Computed values

compound  space group  system  functional  remark  calculated largest spacing between adjacent energy levels near the Fermi level [eV]
CdZn2S2Te  Imm2, No. 44  Cu_Zn, 25% Cu  LAK  doubtful  1.106